DFT results

GGA-PBEsol gives orthorhombic Pt3 Rh1 V2 [Pmm2, orthorhombic] a K0 of 276 GPa.
HSE12s gives tetragonal Ca1 Cu2 Ge1 Se4(100) [I-42m, tetragonal] (12.2 Å thick film) a conduction band minimum below the vacuum level of 3.70 eV.